formula; space group; functional; remark; enthalpy of mixing ΔH_mix from the I41/amd end members HfSiO4 and SnSiO4 [meV atom⁻¹]
HfSnSi2O8; I-4m2, #119; DFT (LDA); doubtful: it includes the strain energy of another functional's geometry; -5.511